Calculated properties

| compound | space group | functional | result |
|---|---|---|---|
| AlIn2BNP3 | Cm | r²SCAN | mean distance from Al to its nearest neighbour 1.899 Å; mean distance from In to its nearest neighbour 2.394 Å |
| Al3BNP3 | Cm | r²SCAN | mean distance from Al to its nearest neighbour 2.080 Å |